Simulation summary

With GFN1-xTB (tight binding), we obtain for Ag4I3Cl (space group Pm-3m, no. 221) (remark: doubtful: the cell and its end members may not have kept one structure) an energy of mixing from AgCl and AgI in the Fm-3m structure of -16.08 meV/atom.